Computed values

| Compound | System | Method | Remark | Result |
|---|---|---|---|---|
| O-covered Ir(111) (0.25 ML, fcc sites, 2×2) | surface O atom (bonded to Ir, and to Ti of the adsorbate; 0.7 Å above the adsorbate-free surface's top heavy atom) beside intact adsorbed Ti(OMe)4, adsorbed at a surface density of 0.98 × 10¹⁴ per cm² | PBEsol ΔSCF on r2SCAN+rVV10 geometries | its lab check passed, but had no case like this; a bond of the surface opens | O 1s core-level binding energy (CLBE, Fermi-level reference, aligned to one measured peak) 529.59 eV |
| β-Si3N4(0001) termination carrying 6.0 OH + 6.0 NH per nm² | surface O atom (bonded to Si, and to B of the adsorbate; accepting 2 H bonds from N; 0.1 Å below the adsorbate-free surface's top heavy atom) beside intact adsorbed BCl3, adsorbed at a surface density of 0.67 × 10¹⁴ per cm² | HSE06 ΔSCF on r2SCAN+rVV10 geometries | its lab check passed, but had no case like this; the surface is metastable, as it has a lower form; a bond of the surface opens | O 1s core-level binding energy (CLBE, from the surface's pre-adsorption vacuum level, aligned to one measured peak) 537.23 eV |
| clean (0001)-oriented α-Al2O3 surface | O atom (in C11H10Co2O5; bonded to C; one of 5 alike) of the adsorbed product of the step CCTBA → CO* + C11H10Co2O5* (CCTBA dissociates at its Co-C bond), adsorbed at a surface density of 0.73 × 10¹⁴ per cm² | PBEsol ΔSCF on r2SCAN+rVV10 geometries | its lab check passed, but had no case like this; the product may have lower forms; less sure, as electrons probably drifted into a level that the hole pulls down | O 1s core-level binding energy (CLBE, from the surface's pre-adsorption vacuum level, aligned to one measured peak) 538.32 eV; O 1s binding energy shift relative to the substrate peak 2.86 eV |
| monoclinic-phase HfO2(010) capacitor with W(110) electrodes and 5.6 excess O atoms per nm² | O atom (bonded to 2 Hf at 2.05 to 2.17 Å and 2 W at 2.08 to 2.34 Å; 2.4 Å from the defect's centre; 1.8 Å into the monoclinic HfO2(010) from the electrode's outer plane) at interstitial H (1.3 Å outside the electrode's outer plane) in a stack | LAK ΔSCF on r2SCAN geometries | atoms' shifts narrowly missed their lab check; one small model of the interface; the oxide's binding energies are probably too high | O 1s core-electron binding energy (CEBE) from the Fermi level, with one-line calibration to experiment 530.98 eV |
| bare m-ZrO2(-111) surface | surface O atom (bonded to 2 Zr, and to Si of the adsorbate; 0.1 Å above the adsorbate-free surface's top heavy atom) beside reacted SiMe3F (split into C3H9Si (on O) and F (on Zr)), adsorbed at a surface density of 0.75 × 10¹⁴ per cm² | HSE06 ΔSCF on r2SCAN+rVV10 geometries | its lab check passed, but had no case like this; other products may be lower | O 1s core-level binding energy (CLBE, from the surface's pre-adsorption vacuum level, aligned to one measured peak) 536.03 eV; O 1s binding energy shift relative to the substrate peak 0.86 eV |
| α-quartz SiO2(10-10) with 7.6 vicinal silanols per nm² | surface O atom (bonded to H and Si, and to B of the adsorbate; donating an H bond to O; 0.1 Å below the adsorbate-free surface's top heavy atom) beside intact adsorbed BCl3, coverage 0.76 per nm² | PBEsol ΔSCF on r2SCAN+rVV10 geometries | its lab check passed, but had no case like this | O 1s core-level binding energy (CLBE, from the surface's pre-adsorption vacuum level, aligned to one measured peak) 539.60 eV; O 1s binding energy shift relative to the substrate peak 1.52 eV |
| (0001) face of hexagonal-phase La2O3 after hydroxylation, with OH at an areal density of 10.0 nm⁻² | O atom (bonded to H and C, and to La of the surface; donating an H bond to O) of intact adsorbed HCOOH, adsorbed at a surface density of 0.83 × 10¹⁴ per cm² | r2SCAN ΔSCF on r2SCAN+rVV10 geometries | its lab check passed, but had no case like this; one of several forms of this termination; the surface is metastable, as it has a lower form; at best metastable, as a reacted form is lower; a bond of the surface opens; a little less sure, as it converged slowly | O 1s core-level binding energy (CLBE, from the surface's pre-adsorption vacuum level, aligned to one measured peak) 535.97 eV |
| amorphous HfO2 layer between (111)-oriented TiN electrodes with an additional 5.2 oxygen atoms per square nanometre | O atom (bonded to 2 Hf at 2.19 to 2.29 Å and 3 Ti at 2.21 to 2.38 Å; 1.4 Å outside the electrode's outer plane) in a stack | LAK ΔSCF on r2SCAN geometries | atoms' shifts narrowly missed their lab check; one small model of the interface; the stack has a lower, rebuilt form; the oxide's binding energies are probably too high | O 1s core-electron binding energy (CEBE) from the Fermi level, with one-line calibration to experiment 531.69 eV |